First-principles data

Task: estimate the rev-vdW-DF2 result for the reaction cyclo[CH(SiI)CHCHCHCH]* → cyclo[CH(Si)CHCHCHCH]* + I* on Si-terminated NbSi2(10-12) (remark: not checked against measurements).
Answer: surface reaction energy ΔE, each adsorbate in its own cell -0.79 eV